First-principles data

[r2SCAN] BaIr4In6 (I-42m): permittivity at 633 nm (ε1) = 3.4, permittivity at 633 nm (ε2) = 12
[r2SCAN] hexagonal barium iridate (P63/mmc, No. 194): permittivity at 633 nm (ε1) = 3.4, permittivity at 633 nm (ε2) = 0.18
[r2SCAN] tetragonal CaYAu5Ga2 (P4/mmm, No. 123): permittivity at 633 nm (ε1) = -7.8, permittivity at 633 nm (ε2) = 19
[r2SCAN+rVV10] trigonal CsIn3Cl8 (P-3m1, No. 164): electrons per atom (filled shells, Cs 5p) = 6.0, band centre from the valence band top (filled shells, Cs 5p) = -6.65 eV, electrons per atom (filled shells, In 5s) = 1.2, band centre from the valence band top (filled shells, In 5s) = -3.59 eV, electrons per atom (filled shells, In 5p) = 1.1, electrons per atom (filled shells, Cl 3p) = 5.5